Calculated properties

compound	symmetry	functional	shear modulus μ [GPa]	elastic modulus (E) [GPa]	Poisson's ratio σ	crystal density [g/cm^3]	bulk modulus under hydrostatic loading [GPa]	universal anisotropic index
CoNi2	Pnma, #62	r2SCAN	106	275	0.29	9.22	223	1.3